Calculated properties

We ran HSE06 on a neutral selenium-on-lead antisite defect (site 2 of 5) in Sn3Pb5SSe7 (space group Pm, No. 6) (periodic cell with 32 atoms) and found that its calculated width of the largest electronic gap close to E_F is 0.643 eV and its calculated ε(lowest unoccupied) − ε(highest occupied) is 0.643 eV.
When substitutional molybdenum on the silicon site in A15 Nb3Si (1 in every 8 substituted) is calculated with PBEsol, the density of electronic states g(E) within roughly 0.4 eV on either side of the Fermi level is 0.912 states/eV per atom.
We ran HSE06 on the (110) face of Sr5N2S2 (space group C2/m, No. 12) (film 13.4 angstroms in thickness) and found that its calculated E_g is 1.5 eV.
When Ni2LiCo6Zr6 (space group Immm, No. 71) is calculated with PBEsol, the ΔE_f is -0.3 eV/atom.
We ran PBE0@PBE on a sheet of GaSe and found that its E_vac − E_VBM is 6.5 eV.
When the (110) surface of Ca2AgIn (space group Fm-3m) (7.9 Å film) is calculated with HISS, the calculated E_g is 0.0 eV.
We ran HSE06 on a neutral arsenic-on-antimony antisite defect (next to 3 Al and 1 In) in Al2In2AsSb3 (space group P1, No. 1) (pure-element reservoirs, 32-atom supercell) and found that its formation energy is -0.4 eV.
We ran HSE06 on the (110) face of AgPdZrMg (space group F-43m, No. 216) (film 18.6 angstroms in thickness) and found that its WF is 3.8 eV.
We ran r2SCAN on substitutional gallium on the aluminum site (next to 6 Al and 8 Ru) in Al4AuRu3 (space group Pmmm, No. 47) (1 in every 16 substituted) and found that its lattice parameter a is 3.089 Å, its lattice constant b is 4.199 Å, its cell length c is 8.477 Å, its avg. dopant–NN distance (14 neighbors) is 2.781 Å and its relative change in mean atomic volume is 0.083 %.
We ran r2SCAN on the (11-20) face of mitrofanovite Pt3Te4 (space group R-3m, No. 166) (film 4.0 angstroms in thickness) and found that its mean nearest-neighbour (NN) spacing is 2.528 Å, its film thickness (nucleus to nucleus) is 2.175 Å and its separation of the closest pair of atoms is 2.498 Å.
We ran r2SCAN on Al2PdPtLa (space group P4/nmm, No. 129) and found that its ΔE_f is -1.1 eV/atom.
We ran r2SCAN on substitutional niobium on the tantalum site (site 2 of 2) in Mo8Ta3 (space group C2/m, No. 12) (1 in every 9 substituted) and found that its density of electronic states g(E) within roughly 0.4 eV on either side of the Fermi level is 0.470 states/eV per atom.
We ran PBEsol on SrCaPd2P2 (space group Pmm2) and found that its ΔE_f is -1.0 eV/atom.
As measured, undoped ZnO (P63mc) has a band gap of 3.44 eV (0 K, direct). We ran PBEsol+D3 on substitutional selenium on the oxygen site in B4 ZnO (1 in every 24 substituted) and found that its calculated width of the largest electronic gap close to E_F is 0.616 eV and its calculated ε(lowest unoccupied) − ε(highest occupied) is 0.616 eV.
When the (101) surface of LiBiF4 (space group I41/a) (4.8 Å film) is calculated with LDA, the electron affinity χ is 2.1 eV.
When HfGeN2O (space group Cc, No. 9) is calculated with r2SCAN, the separation of the closest pair of atoms is 1.763 Å.
When RuCu2Br6 (space group R-3, No. 148) is calculated with rev-vdW-DF2, the volumetric mass density is 5.517 g/cm³, the mean nearest-neighbour (NN) spacing is 2.529 Å, the lattice parameter a is 6.482 Å, the cell length c is 17.56 Å and the mean separation ⟨d⟩ between copper and its 6 closest neighbors is 2.616 Å.
We ran PBEsol on substitutional cobalt on the nickel site (4-fold site) in Ni5AuTe8 (space group I-4m2, No. 119) (1 in every 10 substituted) and found that its substitution energy is 0.4 eV.
We ran AM05 on a (10-10) thin film of Zn2Ni6Ge (film thickness ~12 Å, plane indexed on the ordered lattice, Pd replacing the outermost Ni atoms) and found that its WF is 4.7 eV.
When GdSeO3Cl (space group Pnma, No. 62) is calculated with r2SCAN, the ΔE_f is -2.2 eV/atom.
When the (10-11) face of RuKO3 (space group R-3m, No. 166) (film 17.9 angstroms in thickness) is calculated with HSE06 (remark: doubtful), the calculated minimum direct band gap is 0.268 eV.
We ran MACE-MPA-0 (machine-learned potential) on Ru4Y5Ca (space group P4/mmm, No. 123) and found that its ΔE_f is -0.3 eV/atom.
When the (101) face of AgZr5 (space group P4/mmm, No. 123) (film 6.1 angstroms in thickness) is calculated with PBEsol, the calculated E_g is 0.0 eV.
When the (110) surface of RbScO2 (space group I-42d) (4.2 Å film) is calculated with HISS, the E_vac − E_VBM is 5.6 eV.
We ran r2SCAN on KCsSe (space group P4/nmm, No. 129) and found that its lattice parameter a is 5.293 Å, its cell length c is 8.578 Å, its volumetric mass density is 3.468 g/cm³, its mean nearest-neighbour (NN) spacing is 3.370 Å and its mean separation ⟨d⟩ between selenium and its 9 closest neighbors is 3.592 Å.
When the (010) face of NiLu (space group Pnma, No. 62) (film 4.0 angstroms in thickness) is calculated with HSE06 (remark: doubtful: it includes the strain energy of another functional's geometry), the surface energy per unit area is 1.3 J m⁻².
When the (010) face of Ga3In2As2Sb3 (space group Imm2, No. 44) (film 8.6 angstroms in thickness) is calculated with vdW-DF-cx, the E_vac − E_VBM is 4.4 eV.
When a neutral Fe vacancy in Fe2Pt (space group Fd-3m) (24-atom cell, Pt-rich) is calculated with PBEsol, the formation energy is 0.8 eV.
When the (0001) surface of IrRh3Cu3 (space group P63/m) (4.3 Å film) is calculated with optB88-vdW, the density of electronic states g(E) within roughly 0.2 eV on either side of the Fermi level is 1.377 states/eV per atom.
When Ag6Sr2Ba (space group P6/mmm, No. 191) is calculated with HISS, the density of electronic states g(E) within roughly 0.2 eV on either side of the Fermi level is 0.325 states/eV per atom.
We ran r2SCAN on a neutral copper interstitial in Lu2Te3 (space group R-3, No. 148) (periodic cell with 30 atoms) (remark: doubtful) and found that its total spin moment m_s of the cell is 0.115 μ_B and its max. atomic spin moment m_s is 0.019 μ_B.
When the (010) face of NiCoSi2 (space group Pmc2_1, No. 26) (film 5.8 angstroms in thickness) is calculated with r2SCAN, the density of electronic states g(E) within roughly 0.2 eV on either side of the Fermi level is 0.696 states/eV per atom.